{"compound": "NbW4Co5", "space_group": "P4/mmm", "method": "DFT (PBEsol)", "density of electronic states g(E) within roughly 0.2 eV on either side of the Fermi level [states/eV per atom]": 1.273}
{"compound": "B2 RhGa", "space_group": "Pm-3m", "method": "WC", "density of electronic states g(E) within roughly 0.2 eV on either side of the Fermi level [states/eV per atom]": 0.425, "average Fermi velocity [10⁵ m/s]": 4.673}
{"compound": "HfNb2P", "space_group": "Cmcm", "system": "at 20 gigapascals", "method": "HSE06 hybrid DFT", "density of electronic states g(E) within roughly 0.2 eV on either side of the Fermi level [states/eV per atom]": 0.309}
{"compound": "V2MoCrN4", "space_group": "P-6m2", "system": "keeping the Ta2MoCrN4 lattice", "method": "AM05", "density of electronic states g(E) within roughly 0.2 eV on either side of the Fermi level [states/eV per atom]": 0.592}
{"compound": "Au2InSn", "space_group": "P4/mmm", "system": "keeping the Au2AgSn lattice", "method": "HSE12s", "density of electronic states g(E) within roughly 0.2 eV on either side of the Fermi level [states/eV per atom]": 0.304}
{"compound": "NbPd3Zn2", "space_group": "P4/mmm", "method": "BEEF-vdW", "density of electronic states g(E) within roughly 0.2 eV on either side of the Fermi level [states/eV per atom]": 0.422}
{"compound": "In4Bi3Sb", "space_group": "I4mm", "method": "HISS", "remark": "doubtful: it relaxed to a cell whose proportions differ from the given one's by over 8%", "density of electronic states g(E) within roughly 0.2 eV on either side of the Fermi level [states/eV per atom]": 0.200}
{"compound": "Nb3CrAl2C2", "space_group": "P3m1", "method": "DFT (PBEsol)", "density of electronic states g(E) within roughly 0.2 eV on either side of the Fermi level [states/eV per atom]": 0.437}